First-principles data

Q: What does r2SCAN+rVV10 give for Ta2Nb2SeS11 (Pm) (remark: doubtful: it includes the strain energy of another functional's geometry)?
A: The energy of mixing from Ta4SeS11 and Nb4SeS11 in the Pm structure is -0.950 meV/atom.